According to mBEEF, a neutral Ga-on-In antisite in Ti2Pd2InGa (P-6m2) (36-atom cell) has a density of states N(E) averaged over approximately EF ± 0.4 eV of 0.680 states/eV per atom.
According to WC, orthorhombic La2Sb (Pnma, No. 62) has a density of states N(E) averaged over approximately EF ± 0.4 eV of 1.123 states/eV per atom.
According to GGA-PBEsol, lead on the germanium site (Pb_Ge) in A15 niobium-germanium (1 out of 8) has a density of states N(E) averaged over approximately EF ± 0.4 eV of 1.075 states/eV per atom.
At the vdW-DF2 level, L12 PdCu3 (Pm-3m) shows a density of states N(E) averaged over approximately EF ± 0.4 eV of 0.337 states/eV per atom.
At the r²SCAN level, the neutral nitrogen interstitial (N_i) in tetragonal NbZn2Al (P4/mmm, No. 123) (32-atom supercell) shows a density of states N(E) averaged over approximately EF ± 0.4 eV of 0.272 states/eV per atom.
According to optB88-vdW, nickel on the zinc site (Ni_Zn) (next to 6 La and 3 Mg) in trigonal MgLaZn (P31m, No. 157) (1 out of 9) has a density of states N(E) averaged over approximately EF ± 0.4 eV of 0.868 states/eV per atom.
According to HISS, HgGeTe (P3m1) has a density of states N(E) averaged over approximately EF ± 0.4 eV of 0.103 states/eV per atom.
According to GGA-PBEsol, monoclinic La3Ir7Cu2 (C2/m, No. 12) has a density of states N(E) averaged over approximately EF ± 0.4 eV of 0.708 states/eV per atom.
According to v2-sregTM, a neutral yttrium vacancy (V_Y) in trigonal YSc2S3 (P-3m1, No. 164) (24-atom supercell) has a density of states N(E) averaged over approximately EF ± 0.4 eV of 0.448 states/eV per atom.
According to r2SCAN+SOC, monoclinic TaNb4Se2S2 (C2/m, No. 12) has a density of states N(E) averaged over approximately EF ± 0.4 eV of 0.491 states/eV per atom.
At the r²SCAN level, Si substituting for P in CaAg4P2 (Cmmm) (8.33% Si) shows a density of states N(E) averaged over approximately EF ± 0.4 eV of 0.233 states/eV per atom.
According to HSE, Hf substituting for Zr in ZrMn4In (F-43m) (1 in 4) has a density of states N(E) averaged over approximately EF ± 0.4 eV of 0.418 states/eV per atom, a spin polarisation near the Fermi level of -35.09 %, a net spin magnetization integrated over the cell of 58.73 μB and a largest single-site spin moment (m_max) of 4.164 μB.
According to rev-vdW-DF2, a neutral niobium-on-aluminum antisite (Nb_Al) (site 6 of 6) in monoclinic ordered Ta0.25Nb0.75Al3 (P2/m, No. 10) (32-atom supercell) has a density of states N(E) averaged over approximately EF ± 0.4 eV of 0.261 states/eV per atom.
According to GGA-PBEsol, trigonal Zr3CrAl2C2 (P3m1, No. 156) has a density of states N(E) averaged over approximately EF ± 0.4 eV of 0.522 states/eV per atom, a spin polarisation near the Fermi level of 4.52 % and a largest single-site spin moment (m_max) of 1.119 μB.
At the GGA-PBEsol level, Au substituting for Cu (next to 8 Al, 4 Cu and 2 Ni) in PtNi2Cu3Al6 (Fmm2) (1 in 6) shows a density of states N(E) averaged over approximately EF ± 0.4 eV of 0.246 states/eV per atom.
According to GGA-PBEsol, the neutral hydrogen interstitial (H_i) in tetragonal YPd7Si2 (I4/mmm, No. 139) (30-atom supercell) has a density of states N(E) averaged over approximately EF ± 0.4 eV of 0.278 states/eV per atom.